Simulation summary

According to r²SCAN+rVV10, the (001) surface of orthorhombic Ca2Cu3O5 (space group Cmmm) has an E_surf of 1.22 J/m2.
According to DFT-r2SCAN, the (10-10) surface of Ir2Si3 (space group P63/mmc) has an E_surf of 1.43 J/m2.
At the r²SCAN+U level, the (112) surface of triclinic Y16Mo15O44(AsO4) (space group P-1) shows an E_surf of 1.51 J/m2.
According to DFT-r2SCAN, the (110) surface of cubic LuScRu2 (space group Fm-3m) has an E_surf of 1.95 J/m2.
According to DFT-r2SCAN, the (11-20) surface of trigonal ordered Mg0.5Cd0.5Se0.5S0.5 (space group P3m1) has an E_surf of 0.42 J/m2.
According to DFT-r2SCAN, the (111) surface of cubic FeIr3 (space group Pm-3m) has an E_surf of 2.30 J/m2.
According to DFT-PBEsol, the (021) surface of monoclinic Zn16SbSe15 (space group Cm) has an E_surf of 0.38 J/m2.
According to DFT-r2SCAN, the (001) surface of stolzite (lead(II) tungstate) has an E_surf of 0.35 J/m2.
At the r²SCAN+rVV10 level, the (101) surface of orthorhombic ZrCuSn (space group Pnma) shows an E_surf of 1.67 J/m2.
According to DFT-r2SCAN, the (10-10) surface of hexagonal ordered Zr0.5Ti0.5As (space group P63mc) has an E_surf of 1.16 J/m2.
According to DFT-r2SCAN, the (12-1) surface of triclinic LuBi15O24 (space group P1) has an E_surf of 0.27 J/m2.
According to r²SCAN+rVV10, the (001) surface of tetragonal ordered Cd0.8Zn0.2Te (space group I-4m2) has an E_surf of 0.45 J/m2.
At the DFT-r2SCAN level, the (10-11) surface of ZnInGaO4 (space group R3m) (remark: may be polar) shows an E_surf of 1.16 J/m2.
According to DFT-r2SCAN, the (31-42) surface of rhombohedral Ti6VO12 (space group R-3) has an E_surf of 1.12 J/m2.
At the DFT-r2SCAN level, the (001) surface of orthorhombic Hf2Ni3Al5 (space group Cmc21) (spin-unpolarized) shows an E_surf of 2.10 J/m2.
At the DFT-r2SCAN level, the (110) surface of monoclinic Sr2PdAl2 (space group C2/c) shows an E_surf of 0.65 J/m2.
At the DFT-r2SCAN level, the (112) surface of orthorhombic LaIr5Si2 (space group Immm) shows an E_surf of 1.98 J/m2.
At the r²SCAN+rVV10 level, the (310) surface of cubic HfRh3B (space group Pm-3m) shows an E_surf of 2.66 J/m2.
According to r²SCAN+rVV10, the (114) surface of tetragonal AgGaGeSe4 (space group I-4) has an E_surf of 0.64 J/m2.
At the r²SCAN+rVV10 level, the (102) surface of tetragonal Ba8Ag7CuTe8F8 (space group I-4m2) shows an E_surf of 0.52 J/m2.
At the DFT-r2SCAN level, the (100) surface of tetragonal Ba3In2O6 (space group I4/mmm) shows an E_surf of 0.82 J/m2.
According to DFT-r2SCAN, the (113) surface of Ta3MoCo2 (space group Fmm2) (no spin) has an E_surf of 2.89 J/m2.
At the DFT-r2SCAN level, the (100) surface of hollandite-type KCr4O8 shows an E_surf of 0.87 J/m2.
According to DFT-r2SCAN, the (001) surface of monoclinic Bi11CrF36 (space group C2) has an E_surf of 0.31 J/m2.
According to DFT-PBEsol, the (001) surface of orthorhombic Sc5Te2 (space group Cmcm) has an E_surf of 1.02 J/m2.
According to DFT-r2SCAN, the (31-3) surface of Ni5Ge3 (space group C2/c) (no spin) has an E_surf of 1.61 J/m2.
According to DFT-r2SCAN, the (103) surface of tetragonal Ag2MgGeSe4 (space group I-4) has an E_surf of 0.46 J/m2.
According to r²SCAN+rVV10, the (101) surface of Ba2CdSe3 (space group Pnma) has an E_surf of 0.60 J/m2.
According to DFT-r2SCAN, the (11-20) surface of trigonal RhAuSn2 (space group P-3m1) has an E_surf of 1.07 J/m2.
At the DFT-r2SCAN level, the (10-13) surface of trigonal FeCo4Ga (space group P3m1) shows an E_surf of 2.25 J/m2.
According to r²SCAN+rVV10, the (131) surface of ZrTi2Ge (space group Cmcm) has an E_surf of 2.10 J/m2.
At the r²SCAN+rVV10 level, the (10-12) surface of Sc5Pb3 (space group P63/mcm) shows an E_surf of 1.26 J/m2.